First-principles data

Compound & Symmetry & Case & Functional & Remark & Result \\
\hline
Mn$_{5}$Fe & Cmmm & - & r2SCAN & - & volume 13.4 Å³/atom \\
SrNb$_{15}$C$_{8}$ & Cm & - & r2SCAN & - & formation energy -0.39 eV/atom \\
SrBi$_{3}$Fe$_{3}$TiO$_{12}$ & P1 & - & r2SCAN+U & - & computed band gap 2.45 eV \\
LiDyO2 & Pnma & - & HSE06 & 4f levels left out & computed band gap 6.28 eV \\
(103)-oriented Nb$_{5}$GaC$_{2}$ surface & Immm & - & r2SCAN & - & surface energy 2.23 J/m2 \\
HfCrAl$_{6}$ & P4/mmm & - & r2SCAN & - & spin polarisation of the current, negative for the minority spin 0.00 %; lowest plasma frequency of any direction 2.24 eV; highest plasma frequency of any direction 4.19 eV; resistivity times mean free path 19.9 10⁻¹⁶ Ω m²; resistivity times mean free path, along the best axis 15.8 10⁻¹⁶ Ω m²; resistivity times mean free path, along the worst axis 42.2 10⁻¹⁶ Ω m² \\
ordered Mg$_{0.25}$Cd$_{0.75}$O & P$\bar{4}$3m & chlorine interstitial (Cl$_{i}$) & the study of a defect (r2SCAN, against HSE06's band edges) & - & defect's formation energy in mid-gap, under the growth that favours it 2.98 eV; interstitial's formation energy in mid-gap, from its element 1.61 eV \\
Bi3B5O12 & Pnma & - & HSE06 & - & computed band gap 4.70 eV \\